Q: What does PBE0 give for ZnO [R3m, no. 160]?
A: The calculated smallest direct gap is 3.175 eV.
Measurements on ZnO (wurtzite, P63mc) find a band gap of 3.37 eV (bulk).